DFT results

GGA-PBEsol predicts that LaCoNiGa5 [Imm2] has a density of states within about 0.4 eV of the Fermi energy of 0.425 states/eV per atom, a Voigt–Reuss–Hill shear modulus of 52.69 GPa, a Young's modulus E in the Hill approximation of 134.7 GPa, a maximum zone-centre phonon frequency ω_max of the modelled cell of 331.2 cm⁻¹, an enthalpy of mixing ΔH_mix from the Immm end members LaCo2Ga5 and LaNi2Ga5 of -4.063 meV/atom and a Voigt-Reuss-Hill Poisson ratio ν_VRH of 0.278.

HSE predicts that GaAlIn2NAs3 [Pmm2] has a density of states within about 0.2 eV of the Fermi energy of 0.016 states/eV per atom.

rMS-RPBEl gives TaNi2B2 [I4/mmm] a density of states within about 0.2 eV of the Fermi energy of 0.566 states/eV per atom.

HSE06+D3(BJ) predicts that TiMo3S6Te2 [P3m1] (on the lattice of ZrMo3S6Te2) has a magnetic moment of 0.01 μB per atom.